| crystal | symmetry | case | theory | remark | result |
|---|---|---|---|---|---|
| SiGe₅N₈ | Pm | neutral germanium vacancy (site 3 of 5), 28-site supercell, all Δμ = 0 relative to the elemental phases | SevenNet-l3i5 (machine-learned potential) | - | defect formation energy 8.98 eV |
| Sc2Pd3Sn2 | R3m | (11-20) surface, 11.3 Å film | SOGGA | - | work function 3.95 eV |
| InNa₄Br₅(100) surface | I4/m | 4.8-Å-thick slab | DFT (r2SCAN) | - | surface energy 0.21 J/m² |
| RhTa₄ | - | (110)-oriented film, approximately 10 Å thick, {310} in cubic notation, with titanium replacing the outermost tantalum | hybrid DFT (HSE06) | - | calculated band gap 0.00 eV |
| Ti3Sn | Pm-3m | Cd substituting for Sn, 1 in 8 | hybrid DFT (HSE06) | - | density of states within about 0.4 eV of the Fermi level 0.909 states/eV per atom |
| Cd₆Ba₅ | P6̄m2 | - | PET-OMat-S (machine-learned potential) | - | volume 37.3 Å³ per atom |
| Zn₂Cu₂Ca₃P₄ | P3̄m1 | neutral zinc antisite on the phosphorus site (4-fold site), calculated in a cell of 44 atoms | N12-SX | - | calculated gap between filled and empty levels 0.000 eV |
| CaO₃ | - | (010)-oriented film, thickness: approx. 9 Å | HSE12s | - | electron affinity 1.28 eV |
| Mo₂S₂SeTe | Cm | 2D slab, 2-layer | HSE06+D3 | - | cleavage energy 0.37 J/m² |
| AlGa₃In₃P₇ | R3m | cadmium on the indium site (site 3 of 3), sublattice concentration 1/9 | r²SCAN+D4 | doubtful | net spin moment of the cell 0.001 μB; largest spin moment on one atom 0.000 μB |
| PdSe | P4₂/m | - | DFT (r2SCAN) | - | density of states within about 0.4 eV of the Fermi level 0.340 states/eV per atom |
| Sn₃CuAu(100) surface | P1̄ | 7.7-Å-thick slab | hybrid DFT (HSE06) | - | work function 4.16 eV |